First-principles data

Calculations on CaAgSn in No. 187 with GGA-PBEsol yield an E_f of -0.56 eV atom⁻¹.
With r2SCAN+rVV10, we obtain for ZrSnTe4 in Cmc21 an E_f of -0.64 eV atom⁻¹.
Calculations on anorpiment (arsenious sulfide) in No. 2 with r2SCAN+rVV10 yield an E_f of -0.17 eV atom⁻¹. Experimentally, As2S3 (orpiment, P21/c) has a formation enthalpy of -91.6 kJ/mol, or -0.19 eV/atom (298.15 K).
Calculations on Ba2Sn in Pnma with vdW-DF3-opt2 yield an E_f of -0.68 eV atom⁻¹.
Calculations on LiSbO₃ (lithium metaantimonate) in No. 52 with HSE06 hybrid DFT yield an E_f of -1.71 eV atom⁻¹.
With r2SCAN meta-GGA, we obtain for CaCu₄In in No. 216 an E_f of -0.19 eV atom⁻¹.
Calculations on Ga2O3 in Pbcn with r2SCAN meta-GGA yield an E_f of -2.01 eV atom⁻¹. As measured, Ga2O3 (C2/m) has a formation enthalpy of -1105 kJ/mol, or -2.291 eV/atom.
With HSE06 hybrid DFT, we obtain for RbIn3S5 in P2/m an E_f of -0.86 eV atom⁻¹.
With r2SCAN+D4, we obtain for CdI2-type rhodium ditelluride an E_f of -0.44 eV atom⁻¹.
With r2SCAN meta-GGA, we obtain for SrPd₅Ge₂ in No. 71 an E_f of -0.63 eV atom⁻¹.
Calculations on In2SiO5 in Pnnm with PBE0 yield an E_f of -2.09 eV atom⁻¹.
Calculations on Zr₂Ni₂P₃ in No. 12 with r2SCAN meta-GGA yield an E_f of -1.14 eV atom⁻¹.
Calculations on Ta₆W₅Ir in No. 71 with r2SCAN meta-GGA yield an E_f of -0.24 eV atom⁻¹.
With r2SCAN meta-GGA, we obtain for Lu₃Mg₂CrS₈ in No. 166 an E_f of -1.89 eV atom⁻¹.
Calculations on TlGaSe₃ in No. 14 with r2SCAN+rVV10 yield an E_f of -0.49 eV atom⁻¹.
Calculations on Sc₃RhO in No. 63 with r2SCAN meta-GGA yield an E_f of -1.71 eV atom⁻¹.